Q: What does rVV10 give for NOCl (space group P2<sub>1</sub>/c, monoclinic) (at 4 GPa) (remark: without LO-TO splitting)?
A: The highest Γ-point phonon frequency is 1897 cm-1.